First-principles data

At the WC level, the (101) surface of TiBrCl (space group P4/nmm) (10.8 Å film) (remark: doubtful: it includes the strain energy of another functional's geometry) shows a specific surface energy of 0.05 J/m².
At the MACE-MPA-0 (machine-learned potential) level, the (010) face of orthorhombic WMoC (space group Pna2_1, #33) (6.1 Å thick) shows a specific surface energy of 3.18 J/m².
At the PBE level, the (11-20) face of rhombohedral GaAl3PAs3 (space group R3m, #160) (4.0 Å thick) shows a specific surface energy of 0.55 J/m².
At the PBE+D3 level, the (10-10) surface of wurtzite AlN (space group P63mc) (10.8 Å film) (remark: doubtful: it includes the strain energy of another functional's geometry) shows a specific surface energy of 2.47 J/m².
At the PBEsol level, the (001) surface of C49 TiSi2 (space group Cmcm) (8.9 Å film) shows a specific surface energy of 1.83 J/m².
At the PBE+D3 level, the (100) surface of In4AlP5 (space group Imm2) (6.2 Å film) (remark: doubtful: it includes the strain energy of another functional's geometry) shows a specific surface energy of 0.86 J/m².
According to r2SCAN+D3(BJ), the (001) face of B1 potassium hydride (5.6 Å thick) (remark: doubtful: it includes the strain energy of another functional's geometry) has a specific surface energy of 0.22 J/m².
At the PBEsol level, the (110) surface of CdO (space group F-43m) (9.0 Å film) shows a specific surface energy of 0.81 J/m². As measured, CdO (Fm-3m) has a mean surface energy of 0.5 J/m² (rough surface enthalpy from heat of dissolution of powder, heat of solution calorimetry).
At the PBEsol level, the (11-20) surface of InGaPSb (space group P3m1) (6.3 Å film) shows a specific surface energy of 0.35 J/m².
At the PBE level, the (100) face of orthorhombic ruthenium ditelluride (8.0 Å thick) shows a specific surface energy of 1.30 J/m².
At the PBE+D3(BJ) level, the (11-20) surface of Al3NP2 (space group P3m1) (5.4 Å film) (remark: doubtful: it includes the strain energy of another functional's geometry) shows a specific surface energy of 1.02 J/m².
According to PET-OMAD-S (machine-learned potential), the (11-20) face of rhombohedral In2NSb (space group R3m, #160) (5.8 Å thick) has a specific surface energy of 0.35 J/m².
According to PBE, the (11-20) face of rhombohedral ZrTaC2 (space group R-3m, #166) (6.4 Å thick) (remark: doubtful: it includes the strain energy of another functional's geometry) has a specific surface energy of 3.31 J/m².
According to PET-OMat-S (machine-learned potential), the (010) face of monoclinic SrLaPd4As4 (space group C2/m, #12) (6.5 Å thick) has a specific surface energy of 0.76 J/m².
At the PET-OMat-S (machine-learned potential) level, the (010) face of monoclinic AuAlAsBr (space group Cc, #9) (18.2 Å thick) shows a specific surface energy of 0.22 J/m².
According to PBE, the (010) face of orthorhombic LiAg3Pd2H4 (space group Amm2, #38) (6.9 Å thick) has a specific surface energy of 0.51 J/m².
At the LDA level, the (11-20) face of rhombohedral Pb2CGe (space group R3m, #160) (9.9 Å thick) (remark: doubtful: it includes the strain energy of another functional's geometry) shows a specific surface energy of 1.08 J/m².
At the PBEsol level, the (110) face of tetragonal tantalum monoarsenide (space group I4_1md, #109) (6.1 Å thick) shows a specific surface energy of 2.15 J/m².
According to r2SCAN+rVV10, the (010) face of monoclinic Al4P2AsSb (space group Cm, #8) (10.1 Å thick) (remark: doubtful: it includes the strain energy of another functional's geometry) has a specific surface energy of 0.90 J/m².
According to PET-OMAD-S (machine-learned potential), the (100) face of tetragonal YSc2InN4 (space group I-4m2, #119) (11.6 Å thick) has a specific surface energy of 1.04 J/m².
According to PBEsol, the (110) face of titanium(III) nitride (10.4 Å thick) has a specific surface energy of 3.00 J/m².
According to r2SCAN, the (001) face of orthorhombic WGeSi (space group Cmcm, #63) (4.6 Å thick) (remark: doubtful: it includes the strain energy of another functional's geometry) has a specific surface energy of 2.01 J/m².
At the PBE level, the (111) face of fluorite-type nickel disilicide (6.2 Å thick) (remark: doubtful: it includes the strain energy of another functional's geometry) shows a specific surface energy of 1.04 J/m².
At the PBEsol level, the (100) surface of TiNbO4 (space group I-4m2) (7.8 Å film) shows a specific surface energy of 0.67 J/m².